r2SCAN predicts that Sc$_{4}$SeS$_{2}$ in R$\bar{3}$m, No. 166 has a ρ$_{0λ}$ of 46.8 10⁻¹⁶ Ω m², a ρ$_{0λ}$ along the optimal transport axis of 39.3 10⁻¹⁶ Ω m², a worst-axis ρλ product of 75.5 10⁻¹⁶ Ω m² and a spin polarization of the current (negative for minority spin) of 0.00 %.
r2SCAN gives the Y-Co-In compound Y$_{2}$Co$_{2}$In in Cmmm, No. 65 a ⟨ε$_{2}$^inter⟩ (λ = 800–2500 nm) of 38.0, a ⟨σ$_{abs}$⟩/V over the 700–1350 nm band for a small sphere in H₂O of 5.4 μm² per μm³ and a ⟨σ$_{abs}$⟩/V over the 400–700 nm band for a small sphere in H₂O of 17.0 μm² per μm³.